Calculated properties

1. CuBr [P4/nmm]: r²SCAN optical permittivity ε_opt 4.35, lowest optical phonon frequency at Γ 40 cm-1, highest Γ-point phonon frequency including LO–TO splitting 181 cm-1 [experiment: CuBr (zincblende, F-43m): electronic permittivity = 4.5]
2. K4AgCl5 [I4]: r²SCAN optical permittivity ε_opt 2.57
3. ZrPbO3 [R3c]: r²SCAN optical permittivity ε_opt 5.50, lowest optical phonon frequency at Γ 52 cm-1, highest Γ-point phonon frequency including LO–TO splitting 786 cm-1, mean polar phonon frequency 96 cm-1 [experiment: ZrPbO3 (Pbam): electronic permittivity = 4.8]
4. behierite (TaBO4): r²SCAN optical permittivity ε_opt 4.78, lowest optical phonon frequency at Γ 162 cm-1, highest Γ-point phonon frequency including LO–TO splitting 1164 cm-1
5. ZnC2N3 [C2/m]: r²SCAN optical permittivity ε_opt 3.13
6. MgSO4 [I41/amd]: r²SCAN optical permittivity ε_opt 2.63, minimum optical vibrational frequency 105 cm-1, highest Γ-point phonon frequency including LO–TO splitting 1280 cm-1, dielectric factor 1/ε∞ − 1/ε0 in the Fröhlich coupling 0.275
7. ZnNaP [P4/nmm]: r²SCAN optical permittivity ε_opt 7.85, lowest optical phonon frequency at Γ 117 cm-1, highest Γ-point phonon frequency including LO–TO splitting 321 cm-1
8. AuCs3O [P63/mmc]: r²SCAN optical permittivity ε_opt 4.24, lowest optical phonon frequency at Γ 19 cm-1, highest Γ-point phonon frequency including LO–TO splitting 324 cm-1, mean polar phonon frequency 32 cm-1
9. TiP2O6F2 [P-3m1]: r²SCAN optical permittivity ε_opt 3.19
10. LiSrAlH6 [F-43m]: r²SCAN optical permittivity ε_opt 3.59, lowest optical phonon frequency at Γ 209 cm-1, highest Γ-point phonon frequency including LO–TO splitting 1667 cm-1, mean polar phonon frequency 359 cm-1
11. PON [P212121]: HSE optical permittivity ε_opt 2.96, lowest optical phonon frequency at Γ 75 cm-1, highest Γ-point phonon frequency including LO–TO splitting 1541 cm-1
12. Na2SiN2 [Pbcn]: r²SCAN optical permittivity ε_opt 3.44, minimum optical vibrational frequency 47 cm-1, highest Γ-point phonon frequency including LO–TO splitting 922 cm-1, dielectric factor 1/ε∞ − 1/ε0 in the Fröhlich coupling 0.221
13. Ba3Zr2Se3S4 [I4/mmm]: r²SCAN optical permittivity ε_opt 7.64
14. SrC4O4 [P4/m]: r²SCAN optical permittivity ε_opt 3.05
15. θ-Al2O3 [C2/m]: r²SCAN optical permittivity ε_opt 2.97, minimum optical vibrational frequency 198 cm-1, highest Γ-point phonon frequency including LO–TO splitting 961 cm-1, dielectric factor 1/ε∞ − 1/ε0 in the Fröhlich coupling 0.216 [experiment: Al2O3 (R-3c): electronic permittivity = 3.1 (single crystal, 300 K)]
16. β-MoZnO4: r²SCAN optical permittivity ε_opt 5.52